Simulation summary

Formula, Symmetry, Case, experiment, Functional, Result
VPt2Se6, C2/m, "sheet, 1 layer", -, PBE+D3(BJ), lattice constant a 3.600 Å; lattice constant b 18.61 Å
TiSiC₂, P6₃mc, "substitutional nitrogen impurity at the carbon site (next to 1 Si and 3 Ti), 1 of 16 replaced", -, DFT-PBEsol, lattice constant a 3.214 Å; lattice constant c 10.28 Å; mean distance from the doped site to its 4 nearest neighbours 1.924 Å; change in volume per atom -0.542 %
Nb₃Mo₃C₅N, P31m, "substitutional bismuth impurity at the niobium site, x_Bi = 11.1%", -, DFT-r2SCAN, lattice constant a 5.236 Å; lattice constant c 5.746 Å; mean distance from the doped site to its 6 nearest neighbours 2.475 Å; change in volume per atom 1.957 %
PdNi, R3̄m, -, -, DFT (LDA), lattice constant a 2.631 Å; lattice constant c 12.37 Å; density 11.09 g/cm³; mean distance to the nearest neighbour 2.561 Å; shortest distance between two atoms 2.561 Å
InGa₂Al₃P₆, P1, -, -, DFT-PBEsol, lattice constant a 3.907 Å; lattice constant b 6.767 Å; lattice constant c 10.35 Å; density 3.416 g/cm³; mean distance to the nearest neighbour 2.371 Å; mean distance from P to its 4 nearest neighbours 2.394 Å
Cd₃SeTe₂, P31m, "substitutional arsenic impurity at the tellurium site (site 1 of 2), x_As = 25%", -, DFT-r2SCAN, lattice constant a 7.681 Å; lattice constant c 7.452 Å; mean distance from the doped site to its 4 nearest neighbours 2.598 Å; change in volume per atom -4.060 %
epsilon-Au₃In, -, "substitutional cadmium impurity at the indium site, x_Cd = 12.5%", -, DFT-r2SCAN, lattice constant a 4.773 Å; lattice constant b 5.932 Å; lattice constant c 5.192 Å; mean distance from the doped site to its 12 nearest neighbours 2.957 Å; change in volume per atom -0.308 %
inverse spinel zinc orthostannate, Imma, "substitutional tungsten impurity at the tin site, 1 of 4 replaced", -, DFT-PBE, lattice constant a 6.111 Å; lattice constant b 6.376 Å; lattice constant c 8.797 Å; mean distance from the doped site to its 6 nearest neighbours 2.013 Å; change in volume per atom 0.855 %
stannite Cu₂HgSnSe₄, -, -, a = 5.825 Å (tetragonal), DFT-r2SCAN, lattice constant a 5.864 Å; lattice constant c 11.48 Å
HfZrO4, I-4m2, "Y substituting for Zr, 11.1% Y", -, DFT-r2SCAN, lattice constant a 4.018 Å; lattice constant c 10.65 Å; mean distance from the doped site to its 6 nearest neighbours 2.222 Å; change in volume per atom 1.081 %
Ga2SeS, -, sheet, -, DFT-PBE, lattice constant a 3.732 Å; mean distance to the nearest neighbour 2.437 Å; height between the outermost atoms 4.750 Å; mean distance from Se to its 3 nearest neighbours 2.476 Å
W₂MoReS₈, -, 2D form, -, DFT-PBEsol, lattice constant a 3.145 Å; lattice constant b 10.83 Å; mean distance to the nearest neighbour 2.392 Å; height between the outermost atoms 3.180 Å; mean distance from S to its 3 nearest neighbours 2.395 Å
ordered Ge₁.₅Si₁.₅N₄, Pm, -, -, DFT-PBE, lattice constant a 7.871 Å; lattice constant b 3.017 Å; lattice constant c 7.902 Å
lithium hydroxide (LiOH), -, 2D form, -, DFT-r2SCAN, lattice constant a 3.528 Å; height between the outermost atoms 3.590 Å
PdPtGe, Pm, -, -, DFT-PBEsol, lattice constant a 6.598 Å; lattice constant b 3.554 Å; lattice constant c 6.624 Å; density 13.80 g/cm³; mean distance to the nearest neighbour 2.504 Å; β of the conventional cell 119.6 °
FeNiB₂, Pmc2₁, -, -, DFT-PBE, lattice constant a 3.052 Å; lattice constant b 3.936 Å; lattice constant c 5.261 Å
tantalum pentoxide (Ta₂O₅), P2/m, "substitutional fluorine impurity at the oxygen site (site 1 of 3), 1 of 20 replaced", -, DFT-PBE, lattice constant a 3.866 Å; lattice constant b 3.916 Å; lattice constant c 6.846 Å; mean distance from the doped site to its 2 nearest neighbours 2.044 Å; change in volume per atom 0.381 %
α-tantalum hemicarbide, P3̄m1, -, "a = 3.094, c = 4.918 Å", DFT-r2SCAN, lattice constant a 3.113 Å; lattice constant c 4.947 Å
magnesium orthosilicate (Mg₂SiO₄), Fd3̄m, -, a = 8.071 Å (ringwoodite), DFT-PBE, lattice constant a 8.142 Å
CSi3, P3m1, -, -, DFT-PBEsol, lattice constant a 3.369 Å; lattice constant c 5.913 Å; density 2.750 g/cm³; mean distance to the nearest neighbour 2.022 Å; mean distance from C to its 4 nearest neighbours 1.992 Å
FeCo₂Pt, Pmmm, -, -, DFT-PBEsol, lattice constant a 2.607 Å; lattice constant b 3.521 Å; lattice constant c 5.190 Å; density 12.86 g/cm³; mean distance to the nearest neighbour 2.471 Å; shortest distance between two atoms 2.396 Å
Sn2GeSeTe2, P3m1, "Cu substituting for Sn (3-fold site), 1 in 8", -, DFT-r2SCAN, lattice constant a 4.217 Å; lattice constant c 11.34 Å; mean distance from the doped site to its 3 nearest neighbours 2.407 Å; change in volume per atom -2.144 %
Sn2GeSi5, Pm, -, -, DFT-PBE, lattice constant a 5.822 Å; lattice constant b 4.089 Å; lattice constant c 8.178 Å
MoSeTe, P6̄m2, "substitutional chlorine impurity at the selenium site, 1 of 8 replaced", -, rev-vdW-DF2, lattice constant a 3.424 Å; lattice constant c 13.48 Å; mean distance from the doped site to its 3 nearest neighbours 2.545 Å; change in volume per atom 0.049 %